Simulation summary

Crystal; Symmetry; Case; Functional; Largest shift of a host atom [Å]
CsH4AlO2F4; C2/c; neutral H interstitial, 24-atom cell; HSE06 hybrid DFT; 0.124
hexagonal americium trichloride (AmCl3); P6_3/m; neutral Li_i defect, 24-atom host supercell; DFT (PBEsol); 0.109
tetragonal copper iron tin sulphide (Cu2FeSnS4); P-42m; neutral Sn_i defect, 32-atom host supercell; DFT (PBEsol); 1.869
trigonal ordered Cd0.875Zn0.125Te; P3m1; neutral O_i defect, 48-atom host supercell; HSE06 hybrid DFT; 0.632